DFT results

1. low quartz (SiO2), C on the Si site complexed with an O monovacancy (C_Si–V_O), charge +2, atom: O with 3 Si at 1.77 to 1.81 Å, 1.8 Å from the defect: r²SCAN ΔSCF (remark: such values missed their lab check) final-state contribution to the O 1s core-level shift relative to the perfect crystal -0.39 eV
2. hydroxylated wurtzite ZnO(0001), with 5.6 bridging OH per nm², surface O atom (bonded to H and Zn; accepting an H bond from O; 0.6 Å above the adsorbate-free surface's top heavy atom) beside the adsorbed product of the step O-H* + HfCl4 → O-HfCl3* + HCl, coverage 0.92 per nm²: r²SCAN ΔSCF on r²SCAN+rVV10 geometries (remark: its lab check passed, but had no case like this; the slab has an unscreened polarization field; the product may have lower forms) O 1s core-level shift from the substrate line (final-state part only) 1.34 eV